LAK on r2SCAN geometries run on amorphous InGaZnO4 (cooled at 3 K/ps), metal atom (of those within 4 Å) whose 1s level changes most at interstitial H (charge +1) (remark: such values missed their lab check; a learned potential made the glass; some sites include a lasting rearrangement of the glass) finished: absolute ⁷¹Ga C_Q (mean of 5 sites where that metal is Ga) = 15.8 MHz, minimum absolute ⁷¹Ga quadrupolar coupling constant C_Q among 5 sites where that atom is Ga = 3.3 MHz, ⁷¹Ga nuclear quadrupole coupling constant C_Q (largest absolute value, 5 sites with Ga in that position) = 33.8 MHz, SD (1σ) of absolute ⁷¹Ga C_Q values (5 Ga sites) = 11.5 MHz
rev-vdW-DF2 run on 2L H-MoTe₂ (parallel, AbA BcB), notation starts at the bottom, capitals mark anions, subject to a perpendicular field D/ε0, positive when directed upward, structure kept fixed, step is the potential change from the lower vacuum to the upper, net of the bare applied-field drop (remark: not checked against measurements) finished: electrostatic potential step at D/ε0 = -2 V/nm = -2615.8 mV, electrostatic potential step at D/ε0 = -1 V/nm = -1336.7 mV, electrostatic potential step at D/ε0 = -0.4 V/nm = -569.8 mV, electrostatic potential step at D/ε0 = 0 V/nm = -58.2 mV, electrostatic potential step at D/ε0 = 0.4 V/nm = 453.1 mV, electrostatic potential step at D/ε0 = 1 V/nm = 1220.2 mV
rev-vdW-DF2 run on atomic O adsorbate on the Si termination of PtSi(011) (b < a < c) (remark: the surface itself rearranges) finished: minimum bond length from adsorbed-species oxygen to surface silicon = 1.67 Å
ωB97X-D3(BJ) run on ligand-exchange pathway from WF₆ + AlCl₃ to WClF₅ + AlCl₂F in the gas phase finished: entropy of reaction at 298 K and 1 bar = 23.0 J/(mol K), ΔZPVE from reactants to products = -0.4 kJ mol⁻¹
rev-vdW-DF2//r2SCAN+rVV10 run on SiCl₄ at the mono-Cl-terminated Ge(111) surface, one Cl per topmost Ge, 0.80 intact molecules per nm² (remark: not checked against measurements) finished: adsorption energy E_ads (negative = exothermic) = -0.27 eV
HSE06 (partly with r2SCAN force constants) + T-matrix and Boltzmann transport run on beta-trisilicon tetranitride, As_{N}, orientation-averaged, defect conc. 1E20/cm3, N site (Wyckoff 6h), net charge +2, interstitial-like As next to the vacated site, excl. carrier scattering of phonons (remark: the same calculation in r2SCAN missed its lab check on dopants that give free carriers; the defect's scattering is probably a little low; this method makes the pure crystal's conductivity far too high) finished: Δ(1/κ) at 300 K = 12 m K/kW
DFT (LDA) run on Er-substituted polar orthorhombic Hf₀.₅Zr₀.₅O₂ with Er on 6.25% of cation sites and 1.56% of the O sites vacant to compensate it, film orientation (001), biaxial strain -2%, alloy model: one Hf₁₅Zr₁₅Er₂O₆₃ SQS, domain state: single, tensor axes: 1 = long axis, 3 = P direction from the fluorite reference (remark: not checked against measurements) finished: C11 = 446 GPa, C22 = 397 GPa, C33 = 419 GPa, C23 = 154 GPa, C13 = 157 GPa, C12 = 212 GPa
rev-vdW-DF2 run on adlayer of CN on the Al-terminated (110) surface of Al₃Ti, periodic surface cell of 1.4 square nanometres (remark: not checked against measurements; the surface itself rearranges; may be far too high, as forms that rebuild the surface were set aside) finished: adlayer formation energy per adsorbate at 7.1 nm⁻², from CH₄(g), NH₃(g) and H₂(g) = 1.99 eV, adlayer formation energy per adsorbate at 8.6 nm⁻², from CH₄(g), NH₃(g) and H₂(g) = 2.10 eV
DFT-r2SCAN run on near-interface As dangling bond back-bonded to one Al, one Ga and one In in Al₂O₃/As-terminated In₀.₅Ga₀.₅As(001), 1.0 Å into the In0.5Ga0.5As from interface 2, the lower As-terminated (001) face of In0.5Ga0.5As against Al2O3, total charge 0, reaction: As• + H2 → As-H + H (remark: one path at one site in one model; the released atom ends up bonded, not free; not checked against measurements) finished: activation barrier in the forward direction = 0.77 eV
detailed balance with unit sticking on rev-vdW-DF2 run on NiCl₂ adsorbate on the Ni/Si-terminated NiSi(111) facet (remark: this method missed its lab check on binding energies) finished: log10 of the desorption rate constant in s⁻¹ at 200 °C = -26.3, log10 of the desorption rate constant in s⁻¹ at 300 °C = -18.8, log10 of the desorption rate constant in s⁻¹ at 400 °C = -13.5
DD-RSH-CAM run on monoclinic WO₃ (tungstic oxide) (#14), Fᵢ (remark: a lower state may be missing; a charge may not be stable; this method missed its lab check) finished: (+2/+1) defect level above the top of the valence band = 2.29 eV, (+2/+1) defect level below the bottom of the conduction band = 1.58 eV
rev-vdW-DF2 run on one Mo atom filling a monovacancy 2.5 Å beneath the Cu(110) surface finished: z(Mo) − z(top atoms of clean surface) = -2.39 Å, off-center displacement of Mo = 0.08 Å, shortest Mo–Cu distance = 2.49 Å, q_Bader(Mo) = 0.51 e, maximum host-atom displacement = 0.10 Å
r2SCAN+rVV10 run on free-standing HfO₂ slab (parent phase: polar orthorhombic Pca21, orientation: (010), cation layers: 6), polarization along c, HCl adsorbed on both sides, 2 per side per 26 Å² surface cell (remark: not checked against measurements) finished: mid-film polar off-centering as a proportion of bulk, measured along the bulk off-centering direction = 107 %, modulus of the in-plane polar displacement uIP (cations relative to anions, slab centre) = 0.307 Å, magnitude of the relative cation–anion displacement along the surface normal in the middle of the slab = 0.000 Å
LC-ωPBE-D3(BJ)/SMD//B3LYP-D4 run on Si-N cleavage reaction in the SiN_x wet etch by aqueous H₃PO₄ (model cluster Si(NH₂)F₂-NH₂), microsolvated by 3 extra waters, 1 mol/L etchant, associative route, not the most favorable path found (remark: this method missed its lab check; ωB97M-V's Si-N barriers are far below those from measured etch rates) finished: Gibbs free energy barrier at 25 °C (largest rise from the reactants or any preceding minimum) = 61.3 kJ mol⁻¹
ωB97M-V//ωB97X-D3(BJ) run on gas-phase dissociation In(C5Me5)Me⁺ → InMe + C5Me5⁺ (remark: not checked against measurements) finished: 0 K dissociation energy = 2.41 eV
DFT-PBEsol run on w-GaN:Sc with Sc at 33.3% of cation sites, (0001) thin film under +3% biaxial strain, one quasirandom Ga₃₂Sc₁₆N₄₈ supercell (remark: not checked against measurements) finished: k_t² = 25.4 %
HISS run on interstitial O near the interface of amorphous HfO2 on amorphous InGaZn4O7, 1.2 Å into the amorphous HfO2 from interface 1, bonded to 2 O at charge +2, bonded to 2 Hf + 1 Zn at charge -2 (remark: one site in one model; shallow levels aren't counted; includes a wider rearrangement of the stack; the defect moves or rebonds away from this site; its depth differs with its charge) finished: energetically favored charge state with the Fermi level at the top of the valence band of amorphous InGaZn₄O₇ = 2 e, defect charge state with the Fermi level at the conduction band edge of amorphous InGaZn₄O₇ = -2 e
DFT-HSE06 run on wurtzite aluminium nitride (#186), Nᵢ, charge 0, spin 1/2, about Cs symmetry, nucleus: N with 1 N at 1.36 Å and 2 Al at 1.83 to 1.84 Å, part of the defect and with the most spin finished: p-projected spin magnetization within the atom's PAW sphere = 0.405 electrons
rev-vdW-DF2 on r2SCAN+rVV10 geometries run on densified vitreous SiO₂, one HF molecule, one amorphous cell, at its Si10O10 ring bottleneck, nearest atom 2.1 Å from the center in the gas-free matrix, minimum penetrant–matrix distance H–O 1.61 Å (remark: not checked against measurements; the glass is a bond-switching model) finished: permeation barrier (highest point on the lowest-barrier path through the glass, relative to the free gas) = 0.45 eV, diffusion activation energy ED (maximum along the most favourable pathway through the glass, measured from the most stable site) = 0.90 eV
scalar-relativistic r2SCAN run on isolated neutral Cd–Te diatomic system, lowest-energy state found, zero impact parameter, as a function of c.m. collision energy (remark: not checked against measurements) finished: r_min at 1000 eV = 0.727 Å, r_min at 3000 eV = 0.526 Å
ωB97M-V//ωB97X-D3(BJ) run on electron-attachment-induced CO loss from gas-phase SnF₄(CO) giving SnF₄⁻ (remark: not checked against measurements) finished: minimum energy thermochemically required for the reaction at 0 K = -2.23 eV
transition-state theory on rev-vdW-DF2//r2SCAN+rVV10 run on pristine C54-TiSi₂(001), tricarbonyl(trimethylenemethane)ruthenium adsorbed on a full inhibitor layer of aniline (bound by aniline → C6H6N* + H*; 4.5 per nm²), less one molecule per cell,, A = 1.57 nm², P = 10 Pa (remark: not checked against measurements; the slab has a lower form; with estimated vibrations) finished: log10 of the equilibrium site occupancy (fraction of sites) by the intact molecule at 250 °C, neglecting reactions = -9.0
harmonic transition-state theory on RPBE//rev-vdW-DF2 run on elementary step AlH(CH₃)₂* → Al(CH₃)₂* + H* on the Al-terminated (001) surface of θ-phase CuAl₂ at a preadsorbed Cu coverage of 21.9 nm⁻², periodic surface cell of 1.46 square nanometres (remark: the layer has a lower arrangement that the search missed; the barrier may be too high, as the path starts above the reactants' lowest state; the surface itself rearranges; counts from the reactant's rearranged layer; the layer is metastable) finished: log10 of the reaction probability per gas-surface collision at 300 °C = -2.8
ωB97X-D3(BJ) run on gaseous TiOBr⁻, triplet, anion of: bromooxotitanium finished: Hirshfeld partial charge on titanium = -0.02 e, Hirshfeld partial charge on oxygen = -0.55 e, Hirshfeld partial charge on bromine = -0.43 e, spin population (Hirshfeld) of the titanium atom = 1.99, spin population (Hirshfeld) of the oxygen atom = -0.04, spin population (Hirshfeld) of the bromine atom = 0.05
r2SCAN+rVV10//rev-vdW-DF2 run on P adatom overlayer on Pt(111), periodic surface cell of 1.29 square nanometres (remark: the surface itself rearranges; may be far too high, as forms that rebuild the surface were set aside) finished: mean energy of formation per adsorbate from PH₃(g) and H₂(g) at 14.8 per nm² = -0.92 eV
rev-vdW-DF2 run on reaction 4 RuAl(s) + Ru(acac)3(g) → 2 Al2O3(s) + 5 Ru(s) + 39/4 C(s) + 21/4 CH4(g), acac: acetylacetonate (remark: this method missed its lab check, putting depositions too far uphill) finished: electronic contribution to the reaction energy = -19.97 eV, Gibbs reaction energy at 200 °C, all gases at 1 bar each = -21.89 eV, Gibbs reaction energy at 300 °C, all gases at 1 bar each = -22.20 eV, Gibbs reaction energy at 400 °C, all gases at 1 bar each = -22.49 eV
DFT-HSE06 run on wurtzite GaN alloyed with Ca and Zr at 8.33% and 8.33% of the cation sites, respectively, cell and ions relaxed to zero stress, single Ga₄₀Ca₄Zr₄N₄₈ SQS cell (remark: not checked against measurements) finished: k_t² = 3.6 %
r2SCAN-D4//ωB97X-D3(BJ) run on gas-phase dissociative electron attachment e⁻ + InMe(NMe2) → In(NMe2)⁻ + CH3 (remark: not checked against measurements) finished: minimum energy thermochemically required for the reaction at 0 K = 0.45 eV
r2SCAN+rVV10 run on one Ca atom on free-standing graphene with a six-atom hole (one ring) whose 6 rim atoms each carry one H, at the transition state for passing through finished: out-of-plane distance from the center plane of the sheet = 0.00 Å, q_Bader(Ca) = 1.47 e, Hirshfeld atomic spin moment, Ca = 0.00 Bohr magnetons, total magnetization = 0 Bohr magnetons, shortest Ca–H distance d_min = 2.21 Å, shortest Ca–C distance d_min = 2.43 Å
transition-state theory on r2SCAN-D4//ωB97M-V run on gas-phase reaction SbBr3 + NH3 → SbBr2(NH2) + HBr (remark: not checked against measurements; the saddle lies below the separated products; the barrier from the reactants' complex may be much higher) finished: lg(k′/s⁻¹) at 200 °C and 100 Pa coreactant partial pressure, pseudo-first-order = -2.3, lg(k′/s⁻¹) at 300 °C and 100 Pa coreactant partial pressure, pseudo-first-order = -1.4, lg(k′/s⁻¹) at 400 °C and 100 Pa coreactant partial pressure, pseudo-first-order = -0.7
ωB97M-V//ωB97X-D3(BJ) run on loss of Cl⁺ from gas-phase MnCl(CO)₃⁺ leaving neutral Mn(CO)₃ (remark: not checked against measurements; far from the other functionals) finished: 0 K dissociation energy = 10.42 eV
PW6B95-D3(BJ)//ωB97X-D3(BJ) run on gas-phase conversion of MoF₆ to MoF₅I via protonolysis by HI with release of HF (remark: the same calculation in ωB97M-V missed its lab check on transition metals' reaction enthalpies) finished: ΔrH(298 K) = 27.9 kJ mol⁻¹